Calculated properties

compound  symmetry  case  functional  electron affinity [eV]
ordered Si0.5Ge0.5O2(100)  Cmmm, no. 65  12.3 Å slab  PBE  5.47